{"formula": "clean amorphous Al2O3", "case": "reaction RuCp2 → Ru(C5H5)* + C5H5* (RuCp2 = bis(cyclopentadienyl)ruthenium), 1.11 nm² periodic slab, gas held at 10 Pa", "xc": "transition-state theory on rev-vdW-DF2//r2SCAN+rVV10", "remark": "this method missed its lab check on sticking probabilities; a lower path may exist; includes a rearrangement of the surface; one patch of a glass that a learned potential made; the product can fall back, so it assumes a further step that takes 1 s", "log10 of the net rate per site in s⁻¹ at 150 °C, ignoring competing reactions": -20.4, "log10 of the net rate per site in s⁻¹ at 250 °C, ignoring competing reactions": -18.9, "log10 of the net rate per site in s⁻¹ at 350 °C, ignoring competing reactions": -17.9, "log10 of the net rate per site in s⁻¹ at 450 °C, ignoring competing reactions": -17.1}
{"formula": "amorphous SiO2 with 4.1 OH per nm², carrying the product of O-H* + CoCp(CO)2 → O-Co(CO)2* + CpH", "case": "reaction Co(CO)2* + H2 → CoH(CO)2* + H* (with that H on an atom that held the fragment), 1.45 nm² cell", "xc": "r2SCAN+rVV10", "remark": "not checked against measurements; one patch of a glass that a learned potential made; other bonds change too; the precursor's own reaction is doubtful; the slab has a lower form", "reaction energy with the products still adsorbed, referenced to the separated reactants [eV]": 0.19}
{"formula": "AlN(0001), with NH2 on three in four of the top Al atoms and NH3 on the rest, carrying the product of Mo(MeCp)(CO)2(NO) → Mo(MeCp)(CO)(NO)* + CO", "case": "reaction Mo(MeCp)(CO)(NO)* + H2 → Mo(MeCp)(CO)(NO)(H2) (which leaves the surface), 1.00 nm² periodic slab, gas held at 10 Pa", "xc": "transition-state theory on r2SCAN+rVV10", "remark": "not checked against measurements; the polar slab has an unscreened field", "Arrhenius activation energy for reaction from the adsorbed state (250 °C) [eV]": 0.86, "log10 of the forward prefactor in s⁻¹ at 250 °C, with the adsorbed state as the initial state": 11.2, "log10[k(250 °C)/s⁻¹] for the adsorbed precursor state reacting": 2.9, "log kb (base 10, backward reaction, s⁻¹) at 250 °C": 5.3, "Ea,des of the gaseous product at 250 °C (Arrhenius) [eV]": 0.49, "log10 of the frequency factor for desorption of the gaseous product in s⁻¹ at 250 °C": 17.2}
{"formula": "OH-terminated amorphous HfO2 (6.7 OH nm⁻²)", "case": "reaction HfCl4 → HfCl4* (between the inhibitors) at a full inhibitor layer of pinacolborane (bound by HBpin + H* → BC6H12O2* + H2; 3.3 per nm²), less one molecule per cell,, surface cell area 1.19 nm²", "xc": "ωB97M-V//r2SCAN+rVV10", "remark": "not checked against measurements; one patch of a glass that a learned potential made; the top may be a constrained point on the way into the layer", "transition-state energy relative to the separated reactants [eV]": -0.78, "activation barrier relative to the adsorbed state [eV]": -0.12}
{"formula": "bare W(110)", "case": "reaction Hf(NMe2)4 → C8H23HfN4* + H* (by C-H scission; Hf(NMe2)4 = tetrakis(dimethylamido)hafnium) at a full inhibitor layer of butyltrihydroxysilane (bound by Si(nBu)(OH)3 → SiC4H11O3* + ½ H2; 5.4 per nm²), 1.48 nm² cell, gas at 10 Pa", "xc": "transition-state theory on optB88-vdW//r2SCAN+rVV10", "remark": "not checked against measurements; from a constrained structure, not a true saddle; includes a rearrangement of the surface; other bonds change too; the inhibitors move aside, over an unknown barrier; with estimated vibrations", "log10[k(250 °C)/s⁻¹] for the adsorbed precursor state reacting": -72.9}
{"formula": "bare Mo(110)", "case": "reaction [C6H12BO2]* + MoO2Cl2 → Cl* + [C6H12BO2]MoO2Cl* at a full inhibitor layer of pinacolborane (bound by HBpin → BC6H12O2* + ½ H2; 2.6 per nm²), 1.54 nm² cell", "xc": "optB88-vdW//r2SCAN+rVV10", "remark": "not checked against measurements; the top may be a constrained point on the way into the layer", "transition-state energy relative to the separated reactants [eV]": 0.24}
{"formula": "Si(100)-(2×1) surface with one NH2 and one H per dimer and all NH2 groups aligned on one side of the row", "case": "reaction Si-H* + HfCl4 → Si-HfCl3* + HCl, 1.18 nm² periodic slab, gas held at 10 Pa", "xc": "transition-state theory on HSE06-D3(BJ)//r2SCAN+rVV10", "remark": "r2SCAN+rVV10 missed its lab check on sticking probabilities; with estimated vibrations", "log10[k(250 °C)/s⁻¹] for the adsorbed precursor state reacting": -7.0}
{"formula": "Ru(0001), with a full layer of H in fcc hollows", "case": "reaction RuCp2 → Ru(C5H5)* + C5H5* (RuCp2 = bis(cyclopentadienyl)ruthenium), 1.01 nm² cell", "xc": "r2SCAN+rVV10", "remark": "not checked against measurements", "E(adsorbed products) − E(separated reactants), with the surface annealed [eV]": 0.19}